First-principles data

Within DFT-r2SCAN, the (001) surface plane of orthorhombic GaKP2 (P2_12_12_1, orthorhombic) is found to have a VBM depth below vacuum of 2.14 eV. Within DFT-r2SCAN, the (110) surface plane of tetragonal ZnBa2N2 (I4/mmm, tetragonal) is found to have a VBM depth below vacuum of 2.67 eV.